{"compound": "interstitial H near the interface of amorphous SiO2 on amorphous InGaZnO4 (model 2)", "system": "0.9 Å into the amorphous SiO2 from interface 2, bonded to 1 O at charge +1, bonded to 1 Zn at charge -1", "method": "TASK", "remark": "one site in one model; a metastable level in HSE06; the same calculation in HSE06 missed its lab check", "transition level above valence band of amorphous InGaZnO4 (0/-1) [eV]": 0.57}
{"compound": "an O vacancy with 2 N in place of 2 O beside it near the interface of amorphous Al2O3 on amorphous InGaZnO4", "system": "0.2 Å into the amorphous InGaZnO4 from interface 1", "method": "r2SCAN", "remark": "one site in one model; one charge is only metastable; the defect moves or rebonds away from this site; includes a wider rearrangement of the stack; the same calculation in HSE06 missed its lab check", "transition level above valence band of amorphous InGaZnO4 (+3/+2) [eV]": 1.66, "transition level above valence band of amorphous InGaZnO4 (+2/+1) [eV]": 1.69}